Computed values

Task: estimate the MACE-MPA-0 (machine-learned potential) result for CdMnP [P4/nmm] (remark: doubtful: it relaxed to a cell whose proportions differ from the given one's by over 8%).
Answer: V/N 16 Å³/atom

Q: What does SOGGA give for LaAgMgAl4 [P4/mmm]?
A: The V/N is 21 Å³/atom.